- NaGaTe2 (space group I4/mcm), (100) surface: r²SCAN (remark: on (100), C next to Ga, H to Te) ΔE‡_diss(CH<sub>4</sub>*, r²SCAN) 2.52 eV, r2SCAN E<sub>act</sub> for surface dissociation of CH<sub>4</sub> (gas-phase initial state) 2.434 eV, r2SCAN energy of CH<sub>4</sub> fragments coadsorbed on neighboring sites 1.64 eV, CH<sub>4</sub> dissociation TS energy (r2SCAN) 2.43 eV
- η-TiNi<sub>3</sub> (space group P6<sub>3</sub>/mmc), (20-21) slab, no spin: r²SCAN surface formation energy 2.71 J/m²